First-principles data

1. Ce3Ni2Ge2N3 in I4/mmm, #139: DFT-r2SCAN E_f -1.11 eV/atom
2. MgMn2Rh3O8 in R-3m, #166: DFT-r2SCAN E_f -1.57 eV/atom
3. MnBr2 in P-1, #2: r2SCAN+rVV10 E_f -1.17 eV/atom [measured: MnBr2 (hexagonal, P-3m1): formation enthalpy = -384.9 kJ/mol (298 K)]
4. Cd3SnAs2Te2 in Pmc2_1, #26: DFT-PBEsol E_f -0.18 eV/atom
5. Ni2SiP2 in P42/nmc: DFT-PBE E_f -0.27 eV/atom
6. Dy2Rh2Sn in P4/mbm, #127: DFT-PBE E_f -0.80 eV/atom
7. CaPt3P in P4/nmm, #129: r2SCAN+rVV10 E_f -0.94 eV/atom
8. Cs4CrSiP4 in P2/m, #10: r2SCAN+rVV10 E_f -0.52 eV/atom
9. RbScTa2O7 in I-4m2, #119: DFT-r2SCAN E_f -3.14 eV/atom
10. defect chalcopyrite CdGa2S4: HSEsol E_f -0.82 eV/atom
11. CaCu3Co4O12 in Im-3, #204: r2SCAN+U E_f -1.21 eV/atom
12. GdAu2Zn in Fm-3m, #225: DFT-r2SCAN E_f -0.61 eV/atom
13. NaPd in P6_3/mmc, #194: DFT-r2SCAN E_f -0.13 eV/atom
14. EuBO3 in R-3c, #167: DFT-r2SCAN E_f -2.96 eV/atom
15. Nb9Rh in P4/mmm, #123: DFT-PBE E_f -0.09 eV/atom
16. Mn6Ir2N in C2/m, #12: DFT-r2SCAN E_f -0.41 eV/atom